* ordered TiTa0.5Nb1.5 (space group #2), (010) face, 5.3 Å film: SOGGA (remark: doubtful: it includes the strain energy of another functional's geometry) surface energy 2.61 J/m2
* RbKSb2S4 (space group #5), (100) face, 15.2 Å film: r2SCAN surface energy 0.24 J/m2
* TiWB2 (space group #26), (010) face, 4.5 Å film: PBEsol surface energy 4.19 J/m2
* Ba2Zn (space group #140), (101) face, 5.5 Å film: r2SCAN surface energy 0.38 J/m2
* MgScNiCu (space group #216), (110) face, 6.6 Å film: r²SCAN+rVV10 surface energy 1.54 J/m2
* LaPdGa2Si (space group #44), (010) face, 12.6 Å film: PET-MAD-S 1.6 (machine-learned potential) surface energy 1.09 J/m2
* L12 titanium trialuminide (space group #221), (111) face, 9.1 Å film: PET-OMAD-S (machine-learned potential) surface energy 1.16 J/m2
* CuGeP2 (space group #122), (110) face, 3.7 Å film: PET-OMAD-S (machine-learned potential) surface energy 0.84 J/m2
* Ag8Al (space group I4/mmm), (100) surface, 8.5 Å film: PET-OMAD-S (machine-learned potential) surface energy 1.23 J/m2
* ScRhCoIn (space group #216), (110) face, 11.0 Å film: LDA (remark: doubtful: it includes the strain energy of another functional's geometry) surface energy 1.85 J/m2
* monoclinic tungsten diphosphide, (010) face, 9.4 Å film: SOGGA (remark: doubtful: it includes the strain energy of another functional's geometry) surface energy 2.19 J/m2
* ScSbO4 (space group #14), (001) face, 7.9 Å film: r2SCAN surface energy 1.56 J/m2